DFT results

| Compound | Method | Remark | Electronic reaction energy ΔEr [eV] | Free energy change of the reaction at 200 °C, 1 bar of each gas [eV] | Free energy change of the reaction at 300 °C, 1 bar of each gas [eV] | Free energy change of the reaction at 400 °C, 1 bar of each gas [eV] |
|---|---|---|---|---|---|---|
| the reaction Ru(C2H5)Cp(CO)2(g) + 16 H2O(g) → Ru(s) + 9 CO2(g) + 21 H2(g) | RPBE//rev-vdW-DF2 | this method missed its lab check, putting depositions too far uphill | 6.07 | -4.09 | -5.44 | -6.84 |
| the reaction Mo((CH3)3CN)2Cl2(g) + 4 (CH3)3CNH2(g) → Mo(s) + 6 HCN(g) + 18 CH3(g) + 2 HCl(g) | optB88-vdW//rev-vdW-DF2 | this method missed its lab check, putting depositions too far uphill | 46.61 | 26.85 | 23.43 | 20.02 |